{"compound": "diffusion of the interstitial F along the coincidence interface of C54 TiSi2(001) with Si-terminated 3C-SiC(111)", "system": "matched at 3:7 surface cells, rotated by 10.7°, SiC strained by 1.6% and 1%, with a the shortest axis and c the longest", "method": "DFT (PBEsol)", "remark": "the same calculation in r2SCAN missed its lab check; an idealized interface; some host atoms leave their sites in the lowest form", "segregation energy referenced to the identical defect in bulk TiSi2 (negative values favor segregation) [eV]": -1.82}
{"compound": "diffusion of the interstitial O along the coherent interface of C54 TiSi2(001) with O-terminated α-quartz SiO2(0001)", "system": "surface unit cell ratio 1:1, rotation angle 0.1°, SiO2 strain -2.9% and -3.4%, axis convention a < b < c", "method": "DFT (PBEsol)", "remark": "the same calculation in r2SCAN missed its lab check; an idealized interface", "segregation energy referenced to the identical defect in bulk TiSi2 (negative values favor segregation) [eV]": -2.67}
{"compound": "diffusion of the pair of substitutional W and a vacancy on Ti sites along the (131) twin boundary in C54 TiSi2", "system": "axes ordered a < b < c", "method": "DFT (r2SCAN)", "remark": "not checked against measurements", "segregation energy referenced to the identical defect in bulk TiSi2 (negative values favor segregation) [eV]": -1.10}